First-principles data

Formula, System, Theory, Remark, Conduction band minimum minus the (+1/-1) transition level from the lowest formation energy over sites in each charge state (only the hydride included for -1) [eV], "Depth of the thermodynamic transition level ε(+1/-1) below the CBM, using the most stable site for each charge [eV]"
"H_i in a melt-quenched a-InGaZnO4 model, dT/dt = -270 K/ps during the quench", independent structural model 6 with 168 atoms, DD-PBE0, a learned potential made the glass; not checked against measurements, -0.59, -0.03